Calculated properties

Formula & Space group & System & Functional & E_opt (lowest bright exciton, with any SOC correction) [eV] \\
\hline
C-type Pm2O3 & - & - & derived from HSE06, and from the Bethe-Salpeter equation (on r2SCAN's bands, from G0W0's gap), with any spin-orbit correction & 5.21 \\
rock-salt SrTe & Fm-3m & - & derived from HSE06, and from the Bethe-Salpeter equation (on r2SCAN's bands, from G0W0's gap), with any spin-orbit correction & 3.65 \\
orthorhombic RbPO3 & Pnma & - & derived from HSE06, and from the Bethe-Salpeter equation (on r2SCAN's bands, from G0W0's gap), with any spin-orbit correction & 7.37 \\
α-Li3BO3 & - & - & derived from the Bethe-Salpeter equation (on r2SCAN's bands, from G0W0's gap), with any spin-orbit correction & 8.37 \\
cubic InY3O6 & Ia-3 & gap: G0W0 & derived from HSE06, and from the Bethe-Salpeter equation (on r2SCAN's bands, from G0W0's gap), with any spin-orbit correction & 4.27 \\
orthorhombic Ta2Ba2O7 & Cmcm & - & derived from HSE06, and from the Bethe-Salpeter equation (on r2SCAN's bands, from G0W0's gap), with any spin-orbit correction & 4.78 \\
monoclinic SnTi3O8 & P2 & - & derived from HSE06, and from the Bethe-Salpeter equation (on r2SCAN's bands, from G0W0's gap), with any spin-orbit correction & 3.90 \\
rhombohedral RhBO3 & R-3c & - & derived from HSE06, and from the Bethe-Salpeter equation (on r2SCAN's bands, from G0W0's gap), with any spin-orbit correction & 2.62 \\
B2 CaO & - & - & derived from the Bethe-Salpeter equation (on r2SCAN's bands, from G0W0's gap), with any spin-orbit correction & 5.37 \\
Zn2TaN3 & Cmc21 & - & derived from HSE06, and from the Bethe-Salpeter equation (on r2SCAN's bands, from G0W0's gap), with any spin-orbit correction & 3.63 \\
LiNbO3-type TaLiO3 & - & - & derived from HSE06, and from the Bethe-Salpeter equation (on r2SCAN's bands, from G0W0's gap), with any spin-orbit correction & 5.30 \\
Rb2LiScCl6 & Fm-3m & - & derived from HSE06, and from the Bethe-Salpeter equation (on r2SCAN's bands, from G0W0's gap), with any spin-orbit correction & 5.88 \\
aragonite-type PrBO3 & - & - & derived from HSE06, and from the Bethe-Salpeter equation (on r2SCAN's bands, from G0W0's gap), with any spin-orbit correction & 6.79 \\
A-type Nd2O3 & - & - & derived from HSE06, and from the Bethe-Salpeter equation (on r2SCAN's bands, from G0W0's gap), with any spin-orbit correction & 5.74 \\
orthorhombic SmI3·9H2O & Pmmn & - & derived from HSE06+D3, and from the Bethe-Salpeter equation (on r2SCAN's bands, from G0W0's gap), with any spin-orbit correction & 5.97 \\
wolframite-type WZnO4 & - & - & derived from HSE06, and from the Bethe-Salpeter equation (on r2SCAN's bands, from G0W0's gap), with any spin-orbit correction & 4.02 \\